DFT results

formula  symmetry  theory  result
Pd8Al2S  No. 12  r²SCAN  elastic stiffness C11 173 GPa; elastic stiffness C12 131 GPa; elastic stiffness C13 133 GPa; elastic stiffness C22 230 GPa; elastic stiffness C23 141 GPa; elastic stiffness C33 224 GPa
Y2SeS  No. 166  r²SCAN  elastic stiffness C11 143 GPa; elastic stiffness C12 55.9 GPa; elastic stiffness C13 65.6 GPa; elastic stiffness C33 133 GPa; elastic stiffness C44 68.7 GPa; elastic stiffness C14 31.9 GPa
LaCo2SnSb  P4/nmm  r²SCAN  elastic stiffness C11 167 GPa; elastic stiffness C12 53.4 GPa; elastic stiffness C13 82.8 GPa; elastic stiffness C33 156 GPa; elastic stiffness C44 44.2 GPa; elastic stiffness C66 42.1 GPa
Y2Pd4GaSi3  No. 115  r²SCAN  elastic stiffness C11 200 GPa; elastic stiffness C12 86.2 GPa; elastic stiffness C13 120 GPa; elastic stiffness C33 194 GPa; elastic stiffness C44 56.7 GPa; elastic stiffness C66 37.7 GPa
Sr8NiMn2N8  C2/m  r²SCAN  elastic stiffness C44 35.8 GPa; elastic stiffness C55 28.3 GPa; elastic stiffness C66 35.5 GPa; elastic stiffness C15 15.9 GPa; elastic stiffness C25 -2.1 GPa; elastic stiffness C35 7.9 GPa
CaY5In6  No. 71  r²SCAN  elastic stiffness C11 110 GPa; elastic stiffness C12 52.4 GPa; elastic stiffness C13 10.8 GPa; elastic stiffness C22 69.2 GPa; elastic stiffness C23 52.5 GPa; elastic stiffness C33 110 GPa
Ca2TiGeO6  No. 123  r²SCAN  elastic stiffness C11 373 GPa; elastic stiffness C12 120 GPa; elastic stiffness C13 116 GPa; elastic stiffness C33 358 GPa; elastic stiffness C44 125 GPa; elastic stiffness C66 123 GPa
Zr6FeAu2  No. 189  r²SCAN  elastic stiffness C11 158 GPa; elastic stiffness C12 98.0 GPa; elastic stiffness C13 87.3 GPa; elastic stiffness C33 148 GPa; elastic stiffness C44 27.9 GPa